Simulation summary

With vdW-DF, we obtain for Sc3SbSTe5 [R3m] a computed E_gap of 0.35 eV. When Mg3V2O8 (Cmce) is measured, the optical gap is 3.85 eV (fundamental absorption boundary, optical absorption). With hybrid DFT (HSE06), we obtain for Mg3V2O8 [Cmce] a computed E_gap of 4.90 eV. With HSE06+D3(BJ), we obtain for Ga2Te2ClBr [P-1] (P-1 ordered phase, 50% dissimilar pairs) a computed E_gap of 1.91 eV. Calculations on La4PSbAs2 [Cmmm] with hybrid DFT (HSE06) yield a computed E_gap of 0.00 eV. Calculations on LaFe [Cmcm] (cell parameters taken from LaPd) with HISS yield a computed E_gap of 0.00 eV. Calculations on Ba3HfZr2As6 [C2/m] with hybrid DFT (HSE06) yield a computed E_gap of 0.00 eV. Calculations on CaPdAgSn2 [F222] (I-4m2 order) with MS-PBEl yield a computed E_gap of 0.00 eV. With hybrid DFT (HSE06), we obtain for NiCu4Al2 [R-3m] (+0.8% uniaxial strain along [11-20]) a computed E_gap of 0.00 eV. As measured, unstrained ZnS (phase not stated) has a band gap of 3.6 eV (bulk). Calculations on ZnS [P3m1] (+1% biaxial strain in the (10-10) plane) with GW (G0W0@r²SCAN) yield a computed E_gap of 3.49 eV. Calculations on MgCd3Zn2S6 [P3m1] (-3% biaxial strain in the (11-20) plane, other dimensions held) with revM06 yield a computed E_gap of 4.08 eV. Calculations on In5Al3PSb7 [Pmm2] with HSEsol yield a computed E_gap of 0.56 eV. With HSE12, we obtain for CaAu2Sn7 [I4/mmm] a computed E_gap of 0.00 eV. Calculations on NbP2 [C2/m] (+2% (001) biaxial strain) with DFT (PBEsol) yield a computed E_gap of 0.00 eV. Calculations on ScPdAs2 [P4/nmm] with hybrid DFT (HSE06) yield a computed E_gap of 0.00 eV. With evGW0@r²SCAN, we obtain for Na2MgHgF6 [R3] a computed E_gap of 6.35 eV. With mTASK, we obtain for SrMg2Ir4Si4 [I-42m] (ε = -3% along [100], all other strain components zero) a computed E_gap of 0.00 eV. With hybrid DFT (HSE06), we obtain for Ti2Au2AlTl [P-4m2] a computed E_gap of 0.77 eV. Calculations on Cd2Hg3S4Se [Imm2] (cell parameters taken from Mg2Hg3S4Se) with hybrid DFT (HSE06) yield a computed E_gap of 0.99 eV. Calculations on VSeS [Pm] with vdW-DF yield a computed E_gap of 0.00 eV. Calculations on PdAuAg2Sn6 [P2] with SCAN yield a computed E_gap of 0.00 eV. Calculations on CuCoSnSe4 [Imma] (cell parameters taken from CuCoSnS4) with AM05 yield a computed E_gap of 0.00 eV. Calculations on MgAg2GeSe4 [I-42m] with DFT (r2SCAN) yield a computed E_gap of 0.57 eV. With r²SCAN+D3(BJ), we obtain for C14H4S12 [P-1] (+1.2% biaxial strain in the (010) plane) a computed E_gap of 1.22 eV. Calculations on Ga4BN4As [R3m] with rev-vdW-DF2 yield a computed E_gap of 0.00 eV. With HSEsol, we obtain for Sr4Pd8Bi3Sb [Fmm2] a computed E_gap of 0.00 eV. Calculations on MgTa2Pt4Zn [R-3m] (cell parameters taken from MgHf2Pt4Zn) with hybrid DFT (HSE06) yield a computed E_gap of 0.00 eV. With hybrid DFT (HSE06), we obtain for Y3Sc2Al2N7 [I4/mmm] a computed E_gap of 1.15 eV. Calculations on Ba2CoAu [R3m] (cell parameters taken from Ba2IrAu) with PBEsol+DMFT yield a computed E_gap of 0.00 eV. With vdW-DF3-opt2, we obtain for Cs4RbKAs2 [P-6m2] a computed E_gap of 0.00 eV. Calculations on Ti3Al7 [C2/m] with optB88-vdW yield a computed E_gap of 0.00 eV. Calculations on P4S9 [P21/c] with HSE06+D3(BJ) yield a computed E_gap of 3.46 eV. With hybrid DFT (HSE06), we obtain for InAl3P2As2 [Cmm2] (cell parameters taken from GaAl3P2As2) a computed E_gap of 1.93 eV.